DFT results

compound, symmetry, case, theory, net spin moment of the cell [μB], largest spin moment on one atom [μB]
ordered Hf0.5Zr0.5O2, I4_1/a, "neutral Hf vacancy (V(Hf)), 24 atoms per supercell", DFT (r2SCAN), 4, 0.669